When ordered Li₃P₀.₅As₀.₅ in P-6m2, #187 (biaxial ε∥ = +4.5%, (10-10) plane) is calculated with DFT-PBEsol, the reciprocal of the direction-averaged inverse hole effective mass is 0.435 m₀. We ran GFN1-xTB (tight binding) on ordered In₀.₅Ga₀.₅N in Pmc2₁, #26 and found that its softest optical mode frequency at q = 0 (negative if unstable) is 68.92 cm-1. We ran DFT (LDA) on YTaO4 in P-4m2 and found that its softest optical mode frequency at q = 0 (negative if unstable) is -151.7 cm-1, its mean electronic dielectric constant ε∞ is 5.960, its isotropically averaged refractive index n(λ → ∞) is 2.441 and its birefringence n∥ − n⊥ relative to the optic axis is -0.253. We ran DFT-PBEsol on Al2AsSb in P3m1 (remark: without LO-TO splitting) and found that its highest optical phonon frequency at Γ is 367 cm-1. When a sheet of BiTeI (+0.75% biaxial strain in its plane) is calculated with DFT (LDA), the ΔE vs. the undeformed cell is 0.763 meV per atom and the average in-plane stress (tensile positive) is 0.294 N/m. When NaYAsBr in R3m (at 2 GPa) is calculated with PBEsol0, the calculated energy gap is 3.17 eV. When TaCo₄Al in P-3m1, #164 (opposite spins on successive (11-20) layers) is calculated with DFT-PBE, the energy difference ΔE relative to the calculation started from ferromagnetic (FM) order is 15.32 meV per Co atom. When γ-GaSe (biaxial ε∥ = -1.2%, (0001) plane) is calculated with rev-vdW-DF2, the softest optical mode frequency at q = 0 (negative if unstable) is 52.85 cm-1. When K3RbSeTe4 in Imm2 (-1.5% biaxial strain in the (001) plane) is calculated with DFT-PBE, the ΔE vs. the undeformed cell is 2.119 meV per atom and the avg. in-plane stress (+ = tension) is -0.423 GPa. When CdSn2CuO4 in P4mm is calculated with rev-vdW-DF2 (remark: doubtful), the density of states N(E) averaged over approximately EF ± 0.2 eV is 0.119 states/eV per atom. When Sr2MnS4 in I4/mmm is calculated with DFT-PBEsol, the magnetic moment per atom is 0.45 Bohr magnetons per atom. When HfZr₄C₂N₃ in R3m, #160 (external pressure of 8 GPa) is calculated with SCAN, the density of states N(E) averaged over approximately EF ± 0.2 eV is 0.222 states/eV per atom.